[HSE06 hybrid DFT] AlHfZr (P63/mmc): formation enthalpy = -0.34 eV per atom
[BEEF-vdW] Ag2GePSr (I4mm) (remark: doubtful: it includes the strain energy of another functional's geometry): formation enthalpy = -0.38 eV per atom